| formula | space group | system | functional | remark | result |
|---|---|---|---|---|---|
| reaction SiH3Cl* → SiH2Cl* + H* on Si-terminated MnP-type RhSi(011) (axes b < a < c) precovered with 4.4 CH2CHCH2 per nm² | - | cell cross-section 1.58 nm^2 | harmonic transition-state theory on r²SCAN+rVV10//rev-vdW-DF2 | the same calculation in rev-vdW-DF2 missed its lab check on clean surfaces' barriers; the layer rearranges into a higher form than its reference, and a lower one may exist; DFT didn't follow the whole path | base-10 logarithm of the per-site reverse rate constant in s⁻¹ at 300 °C and unit coverages -1.2; log10(reaction probability per collision from the gas) at 300 °C, site blocking by the layer ignored -7.4 |
| reaction Ir(EtCp)(CO)2* → Ir(cyclo[C(CHCH3)CHCHCHCH])(CO)2* + H* on Ir(111) precovered with 5.6 CO per nm² | - | cell cross-section 1.61 nm^2 | optB88-vdW//rev-vdW-DF2 | the same calculation in rev-vdW-DF2 missed its lab check on clean surfaces' barriers | barrier height from the adsorbed reactant to the transition state 0.84 eV |
| Si(CH3)(CHCH2)(ads) → SiCH3(ads) + CH2CH(ads) on η2-phase CuAl(001), Al/Cu-terminated, Miller indices referred to axes b < c < a | - | - | harmonic transition-state theory on optB88-vdW//rev-vdW-DF2 | the same calculation in rev-vdW-DF2 missed its lab check on barriers | log10 of the forward rate constant in s⁻¹ at 200 °C 1.4; log10 of the forward rate constant in s⁻¹ at 300 °C 3.7; log10 of the forward rate constant in s⁻¹ at 400 °C 5.2; base-10 logarithm of the per-site reverse rate constant in s⁻¹ at 300 °C and unit coverages 4.3 |
| am-InGaZnO4 with a surface OH concentration of 6.9 per nm² | - | surface Zn atom (bonded to 4 O; 2.6 Å below the adsorbate-free surface's top heavy atom) beside the adsorbed product of the step O-BCl2* + H2O → O-BCl(OH)* + HCl (earlier: BCl3 binds at O-H and loses Cl as HCl), areal coverage of 0.86 per square nanometer | HSE06 ΔSCF on r²SCAN+rVV10 geometries | its lab check passed, but had no case like this; one small patch, and a learned potential made the glass; the surface is metastable, as it has a lower form; its calibration, in a metal, may not carry over; the product may have lower forms | Zn 2p3/2 binding energy (referenced to the vacuum level of the adsorbate-free surface, calibrated to one measured line) 1026.19 eV |
| Mg/Hf co-doped rocksalt Al0.75Sc0.25N with 8.33% Mg and 8.33% Hf on the cation sites | - | stress-free, Al28Sc12Hf4Mg4N48 SQS supercell, one configuration | HSE06 on r²SCAN+rVV10 geometries | the same calculation in r2SCAN+rVV10 missed its lab check | E − E_wz 61.4 meV per formula unit |
| solid Pd(C10H5F7NO)2 (C10H5F7NO has SMILES [O-]C(=Cc1ccccn1)C(F)(F)C(F)(F)C(F)(F)F) | - | P21/c phase, molecular solid, 2 formula units in each primitive cell | rev-vdW-DF2 | this method missed its lab check on differences between like compounds | Δ_subE_ZPE -2.5 kJ mol⁻¹ |
| thermal (non-plasma) ALD of nickel on Ni(111): Ni(Me-amd)2 followed by NH3 | - | doses: 10 Pa for 2 s then 100 Pa for 10 s, with 5 s purges, Me-amd: N,N'-dimethylacetamidinate | a mean-field microkinetic model on r²SCAN+rVV10//rev-vdW-DF2 (worse than guessing on published processes) | this model missed its lab check; the model has no sink for the precursor's carbon, so any that stays limits growth; no sign that the precursor is stable; saturation is unsure, as dense layers rebuild the surface | ALD process window, max. temperature (50–400 °C scanned) 400 °C |
| Cl loss from SiH2Cl2* to give SiH2Cl* and Cl* on the Si-terminated (10-12) facet of TaSi2 already carrying 6.5 I adatoms per nm² | - | cell cross-section 1.53 nm^2 | harmonic transition-state theory on r²SCAN+rVV10//rev-vdW-DF2 | the same calculation in rev-vdW-DF2 missed its lab check on clean surfaces' barriers; the surface itself rearranges; an adsorbed state may be short-lived; it may split as it lands; the layer rearranges into a higher form than its reference, and a lower one may exist; the search may have missed a lower arrangement of the layer | log10 of the forward rate constant in s⁻¹ at 200 °C -12.5; log10 of the forward rate constant in s⁻¹ at 300 °C -8.3; log10 of the forward rate constant in s⁻¹ at 400 °C -5.4 |
| H interstitial close to the Si(110)/SiO2 interface | - | distance to interface 1 = 4.4 Å, in a-SiO2, CN(O) = 1 at q = +1, CN(Si) = 1 at q = -1 | HSE06 | one site in one model; its rebonding leaves an atom further out short of a bond | total spin moment in charge state -1 0.00 μ_B; shortest bond length of the H atom, to Si, charge state -1 1.486 Å; net atomic charge on the H atom from IAO population analysis, charge state -1 -0.21 e |
| Ga2O3 in the amorphous state | - | O atom (neighbours Ga at 1.75 Å (which has 4 O), Ga at 1.82 Å (3 O); 2.9 Å from the defect) at an O vacancy holding one H (charge -1; as H on metal; the missing O was bonded to 3 Ga; nearest metals Ga at 1.9 Å, Ga at 1.9 Å, Ga at 2.0 Å, Ga at 2.6 Å and Ga at 3.2 Å) | HSE06 on r²SCAN geometries | such values missed their lab check; a learned potential made the glass; metals trap two of the electrons; the sign means little, as η is near 1 | NQCC C_Q for ¹⁷O -5.30 MHz; electric field gradient asymmetry parameter 0.93 |
| clean Ta(110) | - | Cl atom (bonded to 3 Ta of the surface) of the adsorbed product of the step BCl3 → BCl2* + Cl*, areal coverage of 0.81 per square nanometer | RPBE ΔSCF on r²SCAN+rVV10 geometries | its lab check passed, but had no case like this; the product may have lower forms | BE(Cl 2p3/2) relative to the Fermi edge with single-line experimental calibration 199.74 eV |
| the reaction H2* → 2 H* on Mo(110) precovered with 1.7 acac per nm² | - | 1.75 nm² cell, acac: acetylacetonate | harmonic transition-state theory on optB88-vdW//rev-vdW-DF2 | the same calculation in rev-vdW-DF2 missed its lab check on clean surfaces' barriers; the search may have missed a lower arrangement of the layer | log10 of the forward rate constant in s⁻¹ at 200 °C 12.6; log10 of the forward rate constant in s⁻¹ at 300 °C 12.7; log10 of the forward rate constant in s⁻¹ at 400 °C 12.8; base-10 logarithm of the per-site reverse rate constant in s⁻¹ at 300 °C and unit coverages 3.3; log10(reaction probability per collision from the gas) at 300 °C, site blocking by the layer ignored 0.0 |
| product complex of the gas-phase reaction Zr(N(CH3)2)4 + C6H5OH → Zr(OC6H5)(N(CH3)2)3 + HN(CH3)2 | - | singlet; second reactant: a molecular model of a phenolic hydroxyl; surface modeled: an oxidised carbon mask, or a resist | ωB97M-V//ωB97X-D3(BJ) | not checked against measurements | enthalpy change from the free reactants at 298 K -154.8 kJ mol⁻¹ |
| α-cristobalite SiO2(101) with 4.9 single silanols per nm² | - | band of the bend of CH bonded to two C and Ir (mixed with the skeletal bend at CH bonded to two C and Ir; rock of CH2 bonded to two C; the 5th highest in wavenumber of 5 such; one mode per cell) at the reacting site after the step O-H* + Ir(MeCp)(chd) → O-Ir(chd)* + MeCpH (chd = 1,3-cyclohexadiene), 1.6 nm² cell | r²SCAN+rVV10 | the product may have lower forms | contrib. of named motion to band 40 % |
| added Na atom in a-Ru50Zr50 | - | inserted into the largest voids, then relaxed, average over sites | r²SCAN | not checked against measurements; a learned potential made the glass | solution energy relative to bulk Na 1.93 eV; solution energy at the easiest hop's saddle against bulk Na 3.35 eV |
| alpha-Al2O3 | R-3c | C on Al's site next to Ge on Al's site, charge +1, spin 1/2, about C3 symmetry, nucleus: Ge with 6 O at 1.85 to 1.93 Å, part of the defect, 3.6 Å from the atom with the most spin | HSE06 | the isotropic part lacks core polarization | ⁷³Ge principal hyperfine coupling constant of smallest magnitude -0.42 MHz; germanium-73 hyperfine tensor eigenvalue with the middle absolute value -0.42 MHz; principal component of A(⁷³Ge) with the largest absolute value -0.56 MHz |
| dissociation of adsorbed SiH2I2 into adsorbed SiH2I and adsorbed I on the Si-terminated (011) surface of IrSi (b < a < c setting) precovered with 5.1 F per nm² | - | cell cross-section 1.57 nm^2 | harmonic transition-state theory on rev-vdW-DF2 | this method missed its lab check on clean surfaces' barriers; any barrier to entering the layer is left out | log10(reaction probability per collision from the gas) at 300 °C, site blocking by the layer ignored -2.0 |
| polar orthorhombic (Pca21) Hf0.5Zr0.5O2 with Ga on 6.25% of the cation sites and P on 6.25% of the cation sites | - | 0 GPa, Hf14Zr14Ga2P2O64 quasirandom supercell, single configuration, single domain, 1-axis on the long axis, 3-axis on the polarization vector as defined from cubic fluorite | r²SCAN | not checked against measurements; functionals disagree widely | piezoelectric coefficient e33 -1.27 C/m² |
| bare Ru(0001) | - | band of the antisymmetric deformation of CH3 bonded to Ru and Si (mixed with the antisymmetric deformation of CH3 bonded to Si; the higher in wavenumber of 2 such; 2 modes per cell) at the reacting site before the step SiMe3* → SiMe2* + Me* (earlier: SiMe3(NMe2) dissociates at its bond to NMe2), 1.0 nm² cell | GGA-PBEsol | such values missed their lab check in r2SCAN+rVV10 | mean harmonic wavenumber weighted by IR intensity 1373 cm-1 |
| Cr adatom on Rh(111) | - | - | GGA-PBEsol | functionals disagree on its spin | adatom–Rh bond length (shortest) at the most stable site 2.33 Å; height above the topmost atom of the clean surface at the most stable adsorption site 1.71 Å; net Bader charge at the lowest-energy adsorption site 0.72 e; absolute value of the Hirshfeld-projected spin moment on the adatom, most stable site 2.87 μ_B; hcp−fcc hollow-site energy difference -0.110 eV |
| a Ga dangling bond (backed by three N) near the interface of SiO2 on the polar faces of Al0.25Ga0.75N | - | 0.6 Å into the Al0.25Ga0.75N from interface 1, the metal face, (0001), of Al0.25Ga0.75N against SiO2, total charge 0, reaction: among the atoms of Ga-H + HF, a step that breaks Ga-H and O-H and forms Al-F, Ga-O, Ga-O and H-H | RPBE | one path at one site in one model; may include a change elsewhere in the stack; not checked against measurements | relative energy of the initial configuration (zero: neutral passivated defect alone + gaseous HF) -0.42 eV; E_FS relative to isolated neutral passivated site + HF(g) -0.08 eV |
| AlN | - | Ti_{Al}-Y_{Al} complex, q = +1 | r²SCAN | - | Bader charge on a single N atom at 1.3 Å from the defect centre -1.98 e; Bader charge on a single N atom at 1.9 Å from the defect centre -2.16 e; mean QTAIM charge q(N) of 2 atoms 2.7 Å from the centre of the defect -2.26 e; Bader charge on a single Al atom at 2.8 Å from the defect centre 2.40 e; mean QTAIM charge q(N) of 2 atoms 3.0 Å from the centre of the defect -2.13 e; mean QTAIM charge q(N) of 2 atoms 3.3 Å from the centre of the defect -2.40 e |
| wurtzite CdS | P63mc | Sr on Cd's site | r²SCAN+rVV10 | - | QTAIM charge of the Sr atom with the defect in the 0 charge state 1.53 e |
| m-ZrO2 | - | F_{O}-N_{O} complex, charge +1, spin 1/2, on the O site with 3 Zr at a mean 2.09 Å and the O site with 3 Zr at a mean 2.09 Å, about C1 symmetry, nucleus: Zr with 5 O at 2.05 to 2.22 Å, 1 N at 2.13 Å and 1 F at 2.35 Å, 2.13 Å from the atom with the most spin | DD-PBE0 on HSE06 geometries | this charge is never the stable one; the sign means little, as η is near 1 | C_Q(⁹¹Zr) -41.1 MHz |